Formula	System	Theory	Remark	Result
reaction IrCl* → Ir* + Cl* on Al/Ir-terminated IrAl(110) precovered with 6.8 Al(CH3) per nm²	surface cell area 1.02 nm²	r2SCAN+rVV10//rev-vdW-DF2	this method puts whole depositions too far uphill; the layer rearranges into a higher form than its reference, and a lower one may exist; an adsorbed state may be short-lived	ΔE of reaction with adsorbates at infinite separation 2.02 eV
a-InGaZnO4	reaction Ga-O + HCl → Ga-Cl + H-O of one molecule with one Ga-O bond, lowest value found among bonds of this type	r2SCAN+rVV10	this method missed its lab check on reaction energies; a learned potential made the glass; the search is unsure in glasses with a metal; includes a lasting rearrangement of the glass	Δ_rE relative to the infinitely separated molecule and glass, negative if exoergic -1.11 eV
Al(CH3)3* + ZrBr4* → Al(CH3)3Br* + ZrBr3* over Al-terminated ZrAl3(110) in the D0_23 structure	-	rev-vdW-DF2	this method puts whole depositions too far uphill	ΔE of reaction with adsorbates at infinite separation 1.05 eV
CH3CH(CH2)CH3 transfer from Al(CH3CH(CH2)CH3)3Cl* to RuCl3* forming Al(CH3CH(CH2)CH3)2Cl* and Ru(CH3CH(CH2)CH3)Cl3* on Al/Ru-terminated RuAl(110)	-	RPBE//rev-vdW-DF2	this method puts whole depositions too far uphill	ΔE of reaction with adsorbates at infinite separation -1.51 eV
reaction cyclo[C(CCHO)CCHCHCH]* → cyclo[C(CCH)CCHCHCH]* + O* on Rh(211) precovered with 15.0 O per nm²	surface cell area 1.07 nm²	RPBE//rev-vdW-DF2	not checked against measurements; the surface itself rearranges; the layer rearranges into a higher form than its reference, and a lower one may exist; the search may have missed a lower arrangement of the layer	ΔE of reaction with adsorbates at infinite separation 1.34 eV
dimerized Si(100)-(2×1) with one terminal Si-H bond per dimer atom	etch step (*Si)2(*SiH)Si• + Cl2(g) → (*Si)2(*SiH)SiCl + Cl(g) (the dangling bond taking Cl from Cl2), 1.18 nm² surface cell	rev-vdW-DF2//r2SCAN+rVV10	not checked against measurements; other bonds change too; without the halogen atom's spin-orbit coupling	reaction energy ΔE_r (free reactants → free products) -1.45 eV; ΔE (separated reactants → adsorbed products) -3.33 eV
reaction Mo(CH3NCH2)(N(CH3)2)* → Mo(N(CH3)2)* + CH3NCH2* on Si-terminated Mo3Si(110) precovered with 14.8 Si per nm²	surface cell area 1.35 nm²	optB88-vdW//rev-vdW-DF2	this method puts whole depositions too far uphill; the surface itself rearranges; the layer has a lower arrangement that the search missed	ΔE of reaction with adsorbates at infinite separation -1.01 eV
reaction Al(dmap)* → Al* + dmap* on Al/Cu-terminated θ-CuAl2(101)	dmap: 1-dimethylamino-2-propoxide	r2SCAN+rVV10//rev-vdW-DF2	this method puts whole depositions too far uphill	ΔE of reaction with adsorbates at infinite separation 0.49 eV
surface step MoCl4* + Si* → MoCl3* + SiCl* on the Mo/Si-terminated (110) surface of tetragonal MoSi2	-	optB88-vdW//rev-vdW-DF2	this method puts whole depositions too far uphill	ΔE of reaction with adsorbates at infinite separation 0.79 eV
hydroxylated α-cristobalite SiO2(101) (single silanols, 4.9 OH/nm²)	reaction O-H* + O-Ta(NMe2)4* → (O)2Ta(NMe2)3* + HNMe2 (later ligand exchange; following O-H* + Ta(NMe2)5 → O-Ta(NMe2)4* + HNMe2; the grafted Ta is bonded to one O of the surface), 1.63 nm² supercell	rev-vdW-DF2//r2SCAN+rVV10	not checked against measurements	E(separated products) − E(initial state) -0.22 eV; energy of reaction to the separated products at the best site found -0.29 eV; reaction energy to the bound products, pre-desorption -0.71 eV; desorption energy of the gas-phase product 0.49 eV
bond scission in NH2* giving NH* + H* on Si-terminated tetragonal WSi2(112) after adsorption of an additional 14.5 Si atoms nm⁻²	surface cell area 1.24 nm²	r2SCAN+rVV10//rev-vdW-DF2	not checked against measurements; the surface itself rearranges; an adsorbed state may be short-lived; the search may have missed a lower arrangement of the layer	ΔE of reaction with adsorbates at infinite separation -0.56 eV
AlSb (110) surface, otherwise clean	reaction Cl* + H* → HCl(g) (recombinative desorption) at two bonded surface atoms (Al-Cl and Sb-H), 1.61 nm² surface cell	ωB97M-V//r2SCAN+rVV10	not checked against measurements	ΔE to the non-interacting products (reaction energy) 1.72 eV; reaction energy ΔE before by-product desorption, products adsorbed 1.29 eV; desorption energy of the gaseous product 0.43 eV
reaction Al(iPr-amd)(CH3)* → Al(CH3)* + iPr-amd* on Al/Cu-terminated η2-CuAl(001) (axes b < c < a)	iPr-amd: N,N'-diisopropylacetamidinate	RPBE//rev-vdW-DF2	this method puts whole depositions too far uphill	ΔE of reaction with adsorbates at infinite separation -0.32 eV
*Ir(CH2CHCH2)3 + *H → *Ir(CH2CHCH2)2 + *CH3CHCH2 on Ir(100)	-	RPBE//rev-vdW-DF2	this method puts whole depositions too far uphill	ΔE of reaction with adsorbates at infinite separation -2.82 eV
surface reaction SiH3N(CH3)2_ads → SiH2N(CH3)2_ads + H_ads on NiSi(010) terminated by both Ni and Si atoms (axis convention b < a < c)	-	RPBE//rev-vdW-DF2	not checked against measurements	ΔE of reaction with adsorbates at infinite separation -0.72 eV
SnF4 (001) surface	ligand transfer F* + BCl3 → Cl* + BFCl2, which hands Cl to a top Sn atom (originally bonded to 6 F; already with 2 Cl in place of as many F), 1.65 nm² surface cell	HSE06-D3(BJ)//r2SCAN+rVV10	not checked against measurements; a state may be metastable	reaction energy with the surface in its lowest-energy configuration found, separated reactants to separated products -0.46 eV